compound  space group  method  remark  V/N [Å³/atom]
monoclinic Cu₂Ir₂SO₅  Cm  SevenNet-l3i5 (machine-learned potential)  doubtful: it relaxed to a cell whose proportions differ from the given one's by over 8%  13